DFT results

With r2SCAN, we obtain for a Cu atom occupying a Ru lattice site in Ru2CaBa3O9 (space group P-3m1) (dopant: Cu, 25%) (remark: doubtful: two programs disagree under PBEsol) a density of states within about 0.4 eV of the Fermi level of 0.396 states/eV per atom, a net spin moment of the cell of 3.218 μB and a largest spin moment on one atom of 1.521 μB. With PBEsol, we obtain for a neutral Ge vacancy (site 1 of 6) in SnGe6 (space group R-3m) (calculated in a cell of 42 atoms) a density of states within about 0.4 eV of the Fermi level of 0.176 states/eV per atom.